Simulation summary

With PBEsol, we obtain for the tin impurity atom on the (111) facet of Ir (Fm$\bar{3}$m) (vicinal (332) face without reconstruction, 12.5 Å terraces separated by close-packed B ledges (triangular microfacets), one Sn solute per 8.1 Å of ledge, replacing an outermost-layer Ir atom at the foot of the ledge) (remark: converged only to about 0.04 eV) a work function change relative to the clean surface of -0.06 eV.